Simulation summary

rhombohedral Cs4Sn(SH)3(SeH)3 [R3c] by HSE06 hybrid DFT -> mean atomic volume 33.0 A^3/atom